Calculated properties

Q: What does PBEsol+D3(BJ) give for K2NaH2F in Cm (ε_biax = -2.4% in the (001) plane)?
A: The calculated band gap is 3.25 eV.

Q: What does GGA-PBEsol give for Hg3ZnSe2Te2 in Pmm2?
A: The lowest optical phonon at the zone centre (negative if imaginary) is 18.90 cm⁻¹, the mean lattice thermal conductivity at 300 K is 0.852 W/(m K) and the mean lattice thermal conductivity at 300 K with a single isotope of each element is 0.853 W/(m K).

Task: estimate the GGA-PBEsol result for Ti4Bi2Sb5As in Amm2 (ε_biax = -2.4% in the (010) plane) (remark: without LO-TO splitting).
Answer: highest zone-center phonon frequency 304 cm-1

Q: What does HSE give for gamma-Si3N4 ([001]–[110] shear strain: +1.8%)?
A: The calculated band gap is 4.58 eV.
Experiment gives unstrained Si3N4 (c (cubic), Fd-3m) a band gap of 4.8 eV.

Q: What does Hartree-Fock give for In2BiPO8 in Immm?
A: The volume is 11.2 Å³/atom.

Task: estimate the GGA-PBEsol result for ZnTiF6 in C2/m (remark: doubtful).
Answer: mean electron effective mass 8.16 m_e

Task: estimate the r²SCAN result for Li2CaMgBr5Cl in P1.
Answer: formation energy -2.03 eV/atom

Task: estimate the HSE result for NaInSeTe in I212121.
Answer: calculated band gap 2.25 eV

Task: estimate the HSE result for NiAs-type ScTe in P6_3/mmc (uniaxial strain ∥ [1-100]: +2%, transverse dimensions constant) (remark: without LO-TO splitting).
Answer: highest zone-center phonon frequency 204 cm-1

Q: What does GGA-PBEsol give for MnCrAlB2 in C2/m?
A: The formation energy is -0.53 eV/atom.

Q: What does LDA give for In4GaAsBi4 in Imm2?
A: The density of states within about 0.2 eV of the Fermi level is 0.084 states/eV per atom.

Task: estimate the SevenNet-0 (machine-learned potential) result for NiSnIn in Imma.
Answer: shear modulus (Hill average) 12.47 GPa, Young's modulus (Hill average) 35.72 GPa, Poisson's ratio (Hill average) 0.432, longitudinal speed of sound in a polycrystal 3.618 km/s, transverse speed of sound in a polycrystal 1.254 km/s and elastic Debye temperature 155.4 K

Q: What does r²SCAN+D3(BJ) give for CuC4N3 in Ima2 (constrained to the AgC4N3 lattice)?
A: The lowest optical phonon at the zone centre (negative if imaginary) is 59.43 cm⁻¹.

Q: What does r²SCAN+D3(BJ) give for ZnBiI in Cmcm?
A: The volume is 35.8 Å³/atom.

Task: estimate the GGA-PBEsol result for Y2PtZn in Amm2.
Answer: Poisson's ratio (Hill average) 0.369, longitudinal speed of sound in a polycrystal 3.793 km/s, transverse speed of sound in a polycrystal 1.728 km/s and elastic Debye temperature 207.2 K

Task: estimate the GGA-PBEsol result for HfZr2Ru3 in P4/mmm.
Answer: calculated band gap 0.00 eV